Calculated properties

Compound & Space group & Case & Theory & Remark & Result \\
\hline
Si & Fd$\bar{3}$m & under (111)[11$\bar{2}$] shear, all other stress components relaxed & r²SCAN & - & elastic strain energy per atom at a shear strain of 42% 381.1 meV/atom; elastic strain energy per atom at a shear strain of 45.5% 422.6 meV/atom \\
zincblende AlAs & - & lithium at an interstitial site, most stable configuration on the diffusion path & r²SCAN & not checked against measurements & triply degenerate eigenvalue of the elastic dipole tensor (q = +1, E$_F$ = E$_v$, > 0 for dilatation of the crystal) 3.3 eV \\
corundum (Al$_2$O$_3$) & - & aluminum–oxygen divacancy ($\mathrm{V_{Al}}$–$\mathrm{V_{O}}$), most stable geometry for each charge state & r²SCAN & not checked against measurements & relaxation volume in charge state -1 with the Fermi level at the valence band maximum 4.2 Å³; relaxation volume at charge -1, Fermi level at the bottom of the conduction band -3.8 Å³; slope of defect formation energy vs. (001) biaxial tensile strain, charge state -1, Fermi level at VBM -170 meV/%; strain derivative of the defect formation energy for uniaxial stress along [100] (tensile strain positive), charge state -1, E$_F$ at the VBM, minimum over defect orientations -95 meV/%; maximum strain derivative of the defect formation energy over orientations, uniaxial tension along [100], charge state -1, Fermi level at the VBM -7 meV/% \\
2H AlCu$_3$ martensite & - & r²SCAN geometry, a < c < b setting & LAK + Boltzmann transport with a constant mean free path & the same calculation in r2SCAN missed its lab check & ordinary R$_H$ at 295 K (H ∥ a, low-field limit, negative if electron-like) 0.737 ×10⁻¹⁰ m³/C; ordinary Hall coefficient R$_0$ at 295 K in a weak field parallel to b (negative for electron-like carriers) 0.454 ×10⁻¹⁰ m³/C; ordinary Hall resistivity per unit field ρ$_H$/B at 295 K for weak B along c (negative for electron-like conduction) 0.360 ×10⁻¹⁰ m³/C; orientationally averaged weak-field ordinary Hall coefficient at 295 K 0.517 ×10⁻¹⁰ m³/C \\
HfO2 & Pca21 & Ti on Hf's site, net spin 1 μB at charge -1 and 2 μB at charge -2 & r²SCAN & - & ΔQ (-1/-2) 1.33 amu^½ Å; largest atomic displacement between the -1 and -2 charge states 0.11 angstrom \\
the gas-phase reaction B(OEt)3 + H2O → B(OH)(OEt)2 + EtOH & - & - & ωB97M(2)//PBE0-D3(BJ) & not checked against measurements & ΔrH(298 K) 7.3 kJ mol⁻¹ \\
the gas-phase reaction InH(NMe2)2 → In(NMe2)2 + H & - & - & a collision-limit estimate on CCSD(T)//PBE0-D3(BJ) & not checked against measurements; the program warned about an electronic state & upper limit of log10 k∞ (k∞ in s⁻¹) at 200 °C -15.9; upper limit of log10 k∞ (k∞ in s⁻¹) at 300 °C -10.2; upper limit of log10 k∞ (k∞ in s⁻¹) at 400 °C -6.2 \\
*MoO(OH)Cl$_2$ → *MoO$_2$Cl$_2$ + *H on Mo$_5$Si$_3$(110) (Si-terminated) & - & - & harmonic transition-state theory on optB88-vdW//rev-vdW-DF2 & the same calculation in rev-vdW-DF2 missed its lab check on barriers; a bond is so stretched that an adsorbate may be little more than its pieces; a lower path, on which other bonds change too, may exist; the barrier may be far too high, as the path may not begin at the reactant's lowest pose & log₁₀ of the forward rate constant k$_f$ (s⁻¹) at 200 °C -1.8; log₁₀ of the forward rate constant k$_f$ (s⁻¹) at 300 °C 0.8; log₁₀ of the forward rate constant k$_f$ (s⁻¹) at 400 °C 2.6 \\
MgO & Fm-3m & Co on Mg's site, in its lowest form at each charge & DD-r²SCAN & not checked against measurements & relaxation volume of the defect with charge 0 0.9 Å³ \\
gaseous C6F12O & - & name: perfluoro(2-methyl-3-pentanone) & binary-encounter-Bethe (BEB) theory on Hartree-Fock orbitals with an ωB97M-V threshold & not checked against measurements & total electron-impact ionization cross section Q$_{ion}$(12 eV) 0.0218 Å²; total electron-impact ionization cross section Q$_{ion}$(15 eV) 0.196 Å²; total electron-impact ionization cross section Q$_{ion}$(20 eV) 0.937 Å²; total electron-impact ionization cross section Q$_{ion}$(30 eV) 5.99 Å²; total electron-impact ionization cross section Q$_{ion}$(50 eV) 13.3 Å²; total electron-impact ionization cross section Q$_{ion}$(70 eV) 16.8 Å² \\
the gas-phase dissociative ionization e⁻ + CFCl2 → CCl2⁺ + F + 2 e⁻ & - & - & ωB97M-V//ωB97X-D3(BJ) & not checked against measurements & reaction threshold energy from thermochemistry at 0 K 13.31 eV \\
(2×1) Si$_{0.5}$Ge$_{0.5}$(100) with one hydrogen atom chemisorbed on each atom of the surface dimers & - & etch step (*Ge)(*GeH)(*Si)SiH + H(g) → (*GeH)(*Si)SiH2 + *Ge• (H• breaking the Si-Ge back bond, from the Si side), at a site with one Si that starts bonded to H at 1.49, Si at 2.36, Ge at 2.40 and Ge at 2.45 Å, whose 2.40 Å bond breaks, 1.22 nm² cell & r²SCAN+rVV10 & one random arrangement of the alloy & final-state length of the newly formed Si–H bond 1.50 angstrom \\
O vacancy near the amorphous SiO$_2$/amorphous InGaZnO$_4$ interface (model 2) & - & in the amorphous SiO$_2$, 0.5 Å away from interface 2 & HISS & one site in one model; a metastable level in HSE06; includes a wider rearrangement of the stack; the same calculation in HSE06 missed its lab check & (+1/0) charge transition level above the a-InGaZnO$_4$ VBM 2.92 eV \\
wurtzite ZnO with Mg on 16.7% of the cation sites & - & stress-free, one quasi-random Zn40Mg8O48 cell & HSE06 & not checked against measurements & open-circuit LA velocity along c, v$_L$^D 6.64 km/s \\
α-quartz SiO$_2$ & P3$_2$21 & aluminum–aluminum defect pair ($\mathrm{Al_{Si}}$–$\mathrm{Al_{Si}}$), charge -1, spin 1/2, about C1 symmetry, nucleus: O with 2 Al at 1.81 to 1.82 Å, with the most spin & HSE06 & - & ¹⁷O HFC principal value A$_{ii}$ (lowest in magnitude) 85.0 MHz; ¹⁷O principal hyperfine coupling constant (middle by magnitude) 85.6 MHz; largest-magnitude principal value of the ¹⁷O hyperfine tensor -307 MHz; core-polarization contribution to the ¹⁷O isotropic hyperfine coupling constant 109 MHz \\
Pt$_{11}$Zr$_9$ & I4/m & crystal structure from r2SCAN & r²SCAN with spin–orbit coupling & - & specific Sharvin conductance, (001) plane 0.316 ×10¹⁵ S/m²; specific Sharvin conductance, (100) plane 0.241 ×10¹⁵ S/m²; specific Sharvin conductance, (110) plane 0.233 ×10¹⁵ S/m²; specific Sharvin conductance, (101) plane 0.297 ×10¹⁵ S/m²; specific Sharvin conductance, (111) plane 0.284 ×10¹⁵ S/m² \\
4H-SiC & P63mc & Mn on Si's site, 4H polytype, charge +1, spin 1, on the hexagonal site of Si, about C3v symmetry, nucleus: C with 4 Si at 1.88 to 1.89 Å, 4.74 Å from the atom with the most spin, mean of 6 alike & DD-PBE0 on HSE06 geometries & may be spin-contaminated & isotropic ¹³C hyperfine coupling constant -0.05 MHz; dipolar ¹³C hyperfine coupling constant T (A∥ = a$_{iso}$ + 2T) -0.41 MHz; spin density integrated over the atom's Voronoi cell -0.011 electrons \\
oxygen interstitial defect in a-Ga-Zn-O, Ga/Zn = 5/1 & - & Fermi level at the CBM, chemical potential set by ½O$_2$, site forming a peroxide-type O–O dimer in the 0 charge state, with Ga neighbors at 1.94 and 2.03 Å from one atom and 1.91 and 2.08 Å from the other & r²SCAN & a learned potential made the glass; not checked against measurements, and a related check on crystals missed; one site in one model & E$_f$ (q = 0) 1.04 eV; E$_f$ (q = -2) -2.12 eV \\
chlorine incorporated in place of oxygen in an amorphous In-Zn-O network (In-to-Zn ratio of 2 to 1) & - & - & r²SCAN & a learned potential made the glass; not checked against measurements; some sites trap no further electrons; some of its traps are shallow in r2SCAN, and may ionise in a larger cell & site-to-site standard deviation of the +1/-1 thermodynamic transition level 0.40 eV \\
an O vacancy near the interface of Al2O3 on Ge(001) & - & 3.4 Å into the amorphous Al2O3 from interface 2, the lower (001) face of Ge against Al2O3, at a site bonded to 3 Al, Fermi level at the VBM of Ge, against O2 molecules & r²SCAN & one site in one model; a nearby site is lower; a lower state of another sort isn't counted; includes a wider rearrangement of the stack; not converged with the cell's size; a lower structure may be missing; not checked against measurements & E$_f$ (q = +2) 5.14 eV \\
clean NiSi(010) (Pnma setting, b the shortest axis) & - & B atom (in B2H5; bonded to 3 H and B, and to Si and Ni of the surface) of reacted B2H6 (split into B2H5 (on Ni and Si) and H (on Si)), at a coverage of 0.89/nm² & PBEsol ΔSCF on r²SCAN+rVV10 geometries & not checked against measurements; the thin slab distorts; the surface is metastable, as it has a lower form; other products may be lower & B 1s core-electron binding energy shift (ΔCEBE) from B attached to 4 H and another B in an isolated B$_2$H$_6$ molecule, with the adsorbate-free slab's work function added -2.24 eV \\
loss of one H atom from adsorbed HN(CH$_3$)$_2$ to the Mo(111) surface, leaving N(CH$_3$)$_2$* and H* & - & - & rev-vdW-DF2 & not checked against measurements & ΔE$_{rxn}$ (species adsorbed separately) -0.61 eV \\
V_O in a-In-Ga-Zn-O (In:Ga:Zn = 4:1:1) & - & average over sites & r²SCAN & a learned potential made the glass; probably too shallow; leaves out levels buried in the valence band, so may be too shallow; some of its traps are shallow in r2SCAN, and may ionise in a larger cell & occupied defect Kohn–Sham eigenvalue relative to the CBM, charge 0 -0.48 eV \\
gaseous Zr(NMe2)3 & - & name: tris(dimethylamido)zirconium & binary-encounter-Bethe (BEB) theory on Hartree-Fock orbitals with an ωB97M-V threshold & not checked against measurements; Hartree-Fock's electronic state may differ from DFT's & total electron-impact ionization cross section Q$_{ion}$(8 eV) 0.943 Å²; total electron-impact ionization cross section Q$_{ion}$(10 eV) 1.83 Å²; total electron-impact ionization cross section Q$_{ion}$(12 eV) 3.11 Å²; total electron-impact ionization cross section Q$_{ion}$(15 eV) 5.59 Å²; total electron-impact ionization cross section Q$_{ion}$(20 eV) 11.3 Å²; total electron-impact ionization cross section Q$_{ion}$(30 eV) 19.8 Å² \\